Formula; Space group; System; Theory; Remark; Result
Ti2HfCN2; I4/mmm, no. 139; -; GGA-PBE; -; electronic density of states near the Fermi level (within about 0.2 eV) 0.377 states/eV per atom
ordered Sn0.3Si0.7; I-4m2, no. 119; +1.5% [001] uniaxial strain, lateral dimensions fixed; GGA-PBEsol; -; "electronic density of states near the Fermi level (within about 0.2 eV) 0.158 states/eV per atom; E(ε) − E(0) 1.888 meV atom⁻¹; longitudinal stress in uniaxial tension (+) or compression (−) 1.673 GPa"
Ti2TaMoSi4; Pmm2, no. 25; -; GGA-PBEsol; -; electronic density of states near the Fermi level (within about 0.2 eV) 0.441 states/eV per atom
FeCoNi; P3m1, no. 156; uniaxially strained by +1% along [0001]; LDA; -; "electronic density of states near the Fermi level (within about 0.2 eV) 1.452 states/eV per atom; ⟨vF⟩ 2.330 10⁵ m/s; spin polarisation in the vicinity of the Fermi level -35.21 %; maximum atom-resolved spin moment 2.047 Bohr magnetons"
FeRu3PtNi3; P-4m2; -; GGA-PBEsol; -; "electronic density of states near the Fermi level (within about 0.2 eV) 1.104 states/eV per atom; spin polarisation in the vicinity of the Fermi level -5.92 %; maximum atom-resolved spin moment 2.215 Bohr magnetons"
In2Cu; Fm-3m; at 20 GPa, started as Fm-3m; LDA; -; "electronic density of states near the Fermi level (within about 0.2 eV) 0.268 states/eV per atom; ⟨vF⟩ 13.43 10⁵ m/s"
Fe2Pt3Ni3; Cmmm; +3% uniaxial strain along [010], other dimensions held; GGA-PBE; -; "electronic density of states near the Fermi level (within about 0.2 eV) 0.843 states/eV per atom; spin polarisation in the vicinity of the Fermi level -57.01 %; maximum atom-resolved spin moment 3.150 Bohr magnetons; E(ε) − E(0) 10.38 meV atom⁻¹; longitudinal stress in uniaxial tension (+) or compression (−) 8.387 GPa"
HfSSe; P-6m2, no. 187; -; optB88-vdW; doubtful; electronic density of states near the Fermi level (within about 0.2 eV) 0.113 states/eV per atom